Computed values

Within r2SCAN+D3(BJ), RbPaF₆ [No. 67] (at 7.5 GPa) is found to have a theoretical bandgap energy of 4.5 eV.

CsNaZn₃O₄ [No. 8] was studied in DFT (PBEsol), where its formation energy equals -1.4 eV atom⁻¹.

Ti4IrNiAl6 [Imm2] was studied in DFT (PBEsol), where its formation energy equals -0.5 eV atom⁻¹.

Within MS2, ZrMnIrGe [No. 216] is found to have an electron effective mass of 2.38 m0.

Within PET-OMat-S+D3(BJ) (machine-learned potential), SrPtBr₆ [No. 166] is found to have an elastic stiffness constant C11 of 9.41 GPa, an elastic stiffness constant C12 of 8.79 GPa, an elastic stiffness constant C13 of 16.57 GPa, an elastic stiffness constant C33 of 51.97 GPa and an elastic stiffness constant C44 of 18.61 GPa.

C6H2B2Cl2O4 [P-1] (at 6 GPa) was studied in vdW-DF2 (remark: doubtful), where its hole effective mass (harmonic mean over directions) equals 1.327 m0.

ordered Sn₀.₅GeSi₁.₅N₄ [No. 9] was studied in DFT (r2SCAN) (remark: doubtful), where its hole effective mass (harmonic mean over directions) equals 1.385 m0.

Within BEEF-vdW, RuIrCo [No. 156] is found to have a magnetization M of 0.6 μB per atom.

HgSnS [No. 11] was studied in DFT (PBEsol), where its GH equals 8.54 GPa, its Hill-averaged Young's modulus equals 22.76 GPa, its νH equals 0.334, its longitudinal sound velocity vl (polycrystalline) equals 2.143 km s⁻¹, its polycrystalline transverse sound velocity equals 1.071 km s⁻¹ and its θD from elastic constants equals 120.5 K.

In₂GaN₃ [No. 156] (on the lattice of In2AlN3) was studied in DFT (r2SCAN), where its hole effective mass (harmonic mean over directions) equals 0.205 m0.

Within DFT (LDA), VNb₂CN₂ [No. 164] is found to have an atomic volume of 10 A^3/atom.

PtZn₇Cd [No. 42] was studied in DFT (PBEsol), where its min. optical phonon freq. at Γ (imag. as negative) equals 65.69 cm-1.

Co₅Ni₃ [No. 65] (+2.25% uniaxial strain along [100], other dimensions held) was studied in DFT (r2SCAN), where its theoretical bandgap energy equals 0.0 eV.

Ga₄NP₂Sb [No. 6] was studied in optPBE-vdW, where its DOS near EF (about ±0.2 eV) equals 0.156 states/eV per atom.

Cd₄SnSe₂Te₃ [No. 166] was studied in optPBE-vdW (remark: doubtful), where its DOS near EF (about ±0.2 eV) equals 0.280 states/eV per atom.

Within SevenNet-l3i5 (machine-learned potential), ordered Y₃RhAl₂.₅Ga₀.₅Ge₂ [No. 38] (remark: without LO-TO splitting) is found to have a maximum zone-center phonon frequency (no LO-TO splitting) of 338 cm-1.

Ti₃MoAl₂ [No. 123] was studied in DFT (LDA), where its theoretical bandgap energy equals 0.0 eV.

Au2SnBi [P3m1] was studied in SevenNet-l3i5 (machine-learned potential), where its atomic volume equals 25 A^3/atom.

Within DFT (LDA), stannite copper cobalt tin sulphide (remark: not the ground state) is found to have a theoretical bandgap energy of 0.0 eV.

GaSeTe [No. 1] was studied in DFT (r2SCAN), where its atomic volume equals 28 A^3/atom.

BiAlO₃ [No. 161] (on the lattice of BiFeO3) was studied in DFT (PBEsol), where its mean nearest-neighbour distance equals 1.986 Å and its average distance from the Al site to its 6 nearest neighbors equals 1.986 Å.

Cu₂AuGaSe₄ [No. 121] (+2% biaxial strain in the (100) plane) was studied in DFT (r2SCAN), where its theoretical bandgap energy equals 0.0 eV.

Nb₄LiAlC₂ [No. 187] was studied in PET-OMat-S (machine-learned potential), where its GH equals 55.06 GPa, its Hill-averaged Young's modulus equals 136.6 GPa, its elastic stiffness constant C11 equals 236.4 GPa, its elastic stiffness constant C12 equals 54.13 GPa, its elastic stiffness constant C13 equals 41.12 GPa and its elastic stiffness constant C33 equals 105.8 GPa.

Within EAM (force field), L12 Pt₃Ag [No. 221] (+2.25% uniaxial strain along [111]) is found to have a strain energy per atom of 4.819 meV per atom and a uniaxial stress σ (positive in tension) of 4.319 GPa.

Within DFT (r2SCAN), Hf3ZrO8 [P-4m2] (-1% biaxial strain in the (001) plane) is found to have an atomic volume of 11 A^3/atom.

Mg₂Zn₅O₇ [No. 44] (Imm2 order with 43% unlike pairs) was studied in rigid-ion Morse (force field), where its atomic volume equals 12 A^3/atom.

Within DFT (r2SCAN), ScIn3S6 [R-3] (-0.5% biaxial strain in the (10-10) plane) is found to have a unit-cell parameter a of 6.587 Å, a c lattice constant of 35.16 Å, a calculated density of 4.410 g/cc, a mean nearest-neighbour distance of 2.556 Å, a distance from scandium to the closest atom in its first coordination shell of 2.559 Å and a maximum distance from Sc to its first-shell neighbors of 2.616 Å.

Within r2SCAN-L, GeH₃BCl₅PSi [No. 11] (at 1 GPa) is found to have a theoretical minimum direct energy gap of 3.003 eV.

MgNi2Te3 [P6322] (+1.6% biaxial strain in the (0001) plane) was studied in PET-OMat-S (machine-learned potential), where its strain energy per atom equals 3.446 meV per atom and its mean in-plane stress (negative in compression) equals 1.639 GPa.

MgAg₂GeSe₄ [No. 40] was studied in r2SCAN+rVV10, where its median optical transition energy E_med equals 4.484 eV.

ZrMn₆GaGe₅ [No. 187] was studied in hybrid DFT (HSE06), where its magnetization M equals 1.7 μB per atom.

FePd2Cu [I4/mmm] (spins up-down-up-down) was studied in r2SCAN+SOC, where its magnetization M equals 0.0 μB per atom.